Calculated properties

Task: estimate the r²SCAN result for SnPd2Ho [Fm-3m, No. 225].
Answer: free-carrier plasma energy without interband screening 4.59 eV, first (lowest) plasmon energy 13.02 eV, localized surface plasmon resonance quality factor −ε1/ε2 at 633 nm 0.45, solar-weighted absorptance of an optically thick sample 43 %, visible light transmission (VLT) through a 10 nm film 39 % and average interband ε₂ between 800 and 2500 nm 29

Q: What does r²SCAN give for Bi2InPd8 [Immm, No. 71]?
A: The N(EF) with SOC is 0.33 per eV per atom.

Task: estimate the r2SCAN+U result for SrVP2O8 [P-1, No. 2].
Answer: unsigned quadrupole coupling constant (QCC) of V 10.2 MHz and highest-frequency V NQR line 2.11 MHz

Q: What does r²SCAN give for Ga2PtLa8 [C2/m, No. 12]?
A: The bulk modulus is 40 GPa.

Task: estimate the r2SCAN+rVV10 result for Y6GaTe3Se2 [C2/m].
Answer: average Bader volume of Y 16.8 Å³, average Bader volume of Ga 35.0 Å³, average Bader volume of Te 40.0 Å³ and average Bader volume of Se 32.5 Å³

Q: What does r²SCAN give for YCaF5 [C2/c, No. 15]?
A: The E_f is -4.33 eV atom⁻¹.

Task: estimate the r2SCAN+rVV10 result for La2Se2S [Cmc21, No. 36].
Answer: hull distance 80 meV/atom, cohesive energy 5.73 eV atom⁻¹ and density 5.57 g/cc

Q: What does HSE give for Mo2MnF12 [P-1, No. 2]?
A: The computed smallest direct gap is 2.34 eV.